Calculated properties

Q: What does PBEsol on HSE06 geometries give for germanium at the aluminum position paired with an interstitial hydrogen atom in α-aluminum oxide (charge -1, spin 1/2, about C3 symmetry, nucleus: Al with 6 O at 1.90 to 1.93 Å, 2.99 Å from the atom with the most spin) (remark: the isotropic part lacks core polarization)?
A: The ²⁷Al Fermi contact coupling A_iso is -3.99 MHz and the axial hyperfine coupling constant b of ²⁷Al with A∥ = a + 2b is 0.73 MHz.

Q: What does DD-PBE0 on HSE06 geometries give for phosphorus at the aluminum position in wurtzite aluminum nitride (charge -3, spin 1/2, about C1 symmetry, nucleus: Al with 4 N at 1.86 to 1.92 Å and 1 P at 2.55 Å, 2.55 Å from the atom with the most spin) (remark: this charge is never the stable one; rough, as it's sensitive to the k-mesh; the isotropic part lacks core polarization)?
A: The ²⁷Al Fermi contact coupling A_iso is -7.20 MHz and the axial hyperfine coupling constant b of ²⁷Al with A∥ = a + 2b is 1.21 MHz.